{"formula": "bare Ni(111) slab", "case": "surface Ni atom (bonded to H and 9 Ni; level with the adsorbate-free surface's top heavy atom; one of 2 alike) beside reacted EtSH (split into C2H5S (on Ni) and H (on Ni)), adsorbed at an areal density of 1.20/nm²", "xc": "r2SCAN on r2SCAN+rVV10 geometries", "remark": "other products may be lower", "Ni Bader charge (ground state) [e]": 0.01, "atoms-in-molecules (AIM) charge on Ni with the core vacancy present and its charge counted [e]": 0.18, "ground-state local spin moment of Ni [Bohr magnetons]": 0.61, "local spin magnetic moment on Ni in the core-hole state [Bohr magnetons]": -0.03}
{"formula": "isolated Mn_ad on W(110) (biaxial tension, ε = 1.5%)", "xc": "r2SCAN+rVV10", "remark": "this method missed its lab check on metal adatoms", "adsorption energy relative to the free atom (negative = bound) [eV]": -3.596}
{"formula": "P21/c HfO2 with 9.38% of the cations replaced by Al and 9.38% by V", "case": "cell and ions relaxed to zero stress, single Hf26Al3V3O64 SQS cell", "xc": "HSE06 hybrid DFT", "remark": "not checked against measurements", "shortest cell edge in the pseudocubic setting [Å]": 5.058, "pseudocubic lattice parameter bpc, with apc ≤ bpc ≤ cpc [Å]": 5.078, "largest of the three pseudocubic cell lengths [Å]": 5.339}
{"formula": "monoclinic ZrO2", "case": "Mg_Zr–Si_Zr complex, charge -1, spin 1/2, about C1 symmetry, nucleus: Zr with 7 O at 2.09 to 2.19 Å, 2.09 Å from the atom with the most spin", "xc": "DD-PBE0 on HSE06 geometries", "remark": "this charge is never the stable one; the isotropic part lacks core polarization", "⁹¹Zr dipolar hyperfine term T (A∥ = a_iso + 2T) [MHz]": 0.47}
{"formula": "thermal ALD of MoSi2 on Mo/Si-terminated tetragonal MoSi2(110) from MoF6, then SiHCl3, then H2", "case": "doses: 10 Pa for 2 s then 100 Pa for 10 s then 100 Pa for 10 s, with 5 s purges", "xc": "a mean-field microkinetic model on RPBE//rev-vdW-DF2 (worse than guessing on published processes)", "remark": "this model missed its lab check; some by-products' volatility is assumed; saturation is unsure, as dense layers rebuild the surface; etching; that may be false, as this functional puts deposition too far uphill; the amount may depend on the film's assumed reach; etching may be this functional's error", "net number of Mo atoms deposited per unit area per cycle at 400 °C [atoms/nm²]": -0.62, "net number of Si atoms deposited per unit area per cycle at 400 °C [atoms/nm²]": -1.2}
{"formula": "tetragonal ZrSiO4", "sg": "I4_1/amd", "case": "Al_Si–Al_Si complex, charge -1, spin 1/2, about Cs symmetry, nucleus: Al with 4 O at 1.70 to 1.81 Å, part of the defect, 1.81 Å from the atom with the most spin", "xc": "r2SCAN on HSE06 geometries", "remark": "this charge is never the stable one; the sign means little, as η is near 1", "quadrupole coupling constant CQ(²⁷Al) [MHz]": 11.6}
{"formula": "hexagonal HfB2", "sg": "P6/mmm", "case": "H interstitial migration", "xc": "PBEsol on rescaled r2SCAN geometries", "remark": "not checked against measurements", "classical energy barrier to three-dimensional migration (no ZPE) [eV]": 1.31, "activation energy for three-dimensional migration including r2SCAN zero-point energy [eV]": 1.29}
{"formula": "amorphous 3:1:2 indium-gallium-zinc oxide", "case": "O atom (bonded to 1 In, 1 Ga and 2 Zn; 2.83 Å from the defect) at an O vacancy with one H 3.6 Å away (charge -1; as H on metal; the missing O was bonded to 3 In and 1 Ga; the metals nearest to the vacant site are Zn at 1.5 Å, Ga at 1.6 Å, In at 2.5 Å, Zn at 2.8 Å and Zn at 3.5 Å)", "xc": "r2SCAN meta-GGA", "remark": "not checked against measurements; a learned potential made the glass; it may ionize in a larger cell; metals trap two of the electrons, and in HSE06 such forms are almost never as stable as charge +1; without the cell's charged background, about 0.2 eV higher per unit of positive charge; with the core hole its sign may differ", "initial-state chemical shift of the O 1s binding energy from its mean in the defect-free film [eV]": 0.49, "ΔEB(O 1s, initial state) with respect to the same site in the defect-free cell [eV]": -0.30}